First-principles data

RPBE on r2SCAN geometries run on Pd₂Si (P-62m, #189), Zr diffusion by exchange with a vacancy, substitutional on the Pd site, paired with V_Pd (remark: not checked against measurements; activation energies built on it missed their lab check) finished: migration barrier (within the (001) plane) = 1.28 eV, upper bound on the migration barrier (in all three dimensions) = 1.82 eV, top of the highest hop in which the guest moves (above the lowest guest-vacancy pair) = 1.28 eV
r2SCAN+rVV10 run on diffusion of the interstitial H along the coincidence interface of tetragonal MoSi2(110) with two sheets of graphene, near-coincidence match of 4:13 surface cells, in-plane rotation 13.9°, misfit accommodated by straining graphene 2.1% and 1.8% (remark: the same calculation in r2SCAN missed its lab check; an idealized interface) finished: migration barrier (along [-111]) = 0.68 eV, migration barrier (in the plane, perpendicular to [-111]) = 0.68 eV, migration barrier in the easiest direction minus the bulk's = 0.31 eV, migration barrier in the easiest direction minus the bulk's, plus the segregation energy = -0.93 eV
PBEsol run on diffusion of the pair of substitutional Cl and a vacancy on Ni sites along the coincidence interface of NiAl(110) with Si-terminated 3C-SiC(111), 10:14 coincidence cell, rotation angle 10.9°, SiC strained by 1.4% and -0.6% (remark: the same calculation in r2SCAN missed its lab check; an idealized interface; a path might leave an antisite behind) finished: migration barrier (along [001]) = 3.46 eV, migration barrier (along [1-10]) = 3.24 eV, migration barrier in the easiest direction minus the bulk's = 0.45 eV, migration barrier in the easiest direction minus the bulk's, plus the segregation energy = -1.92 eV
RPBE run on in-plane diffusion of the C interstitial within the (113) twin boundary in C54 TiSi₂, a shortest, c longest (remark: not checked against measurements) finished: migration barrier (along [1-10]) = 1.61 eV, migration barrier (in the plane, perpendicular to [1-10]) = 1.73 eV, migration barrier in the easiest direction minus the bulk's = 0.77 eV, migration barrier in the easiest direction minus the bulk's, plus the segregation energy = -1.01 eV
RPBE on r2SCAN geometries run on Ti₂AlN (P6₃/mmc, #194), migration of the Ge interstitial (remark: not checked against measurements) finished: migration barrier (within the (001) plane) = 0.13 eV, upper bound on the migration barrier (in all three dimensions) = 6.50 eV, solution energy at the highest saddle (against bulk Ge) = 1.99 eV
PBEsol on r2SCAN geometries run on RuAl (Pm-3m, #221), Hf diffusion by exchange with a vacancy, from substitutional Hf on the Ru sublattice plus an Ru vacancy, the most stable pair having Hf on an Al site (remark: not checked against measurements; an upper bound; activation energies built on it missed their lab check) finished: migration barrier (in all three dimensions) = 2.74 eV, top of the highest hop in which the guest moves (above the lowest guest-vacancy pair) = 1.78 eV
r2SCAN run on Ta₂C (P-3m1, #164), migration of the Au interstitial (remark: not checked against measurements) finished: migration barrier (within the (001) plane) = 3.66 eV, upper bound on the migration barrier (in all three dimensions) = 4.70 eV, solution energy at the highest saddle (against bulk Au) = 10.79 eV
PBEsol run on diffusion of the pair of substitutional F and a vacancy on N sites along the (10-12) twin boundary in WC-type TaN (remark: not checked against measurements) finished: migration barrier (along [1-210]) = 3.17 eV, migration barrier (along [10-1-1]) = 5.22 eV, migration barrier in the easiest direction minus the bulk's = -0.36 eV, migration barrier in the easiest direction minus the bulk's, plus the segregation energy = -5.31 eV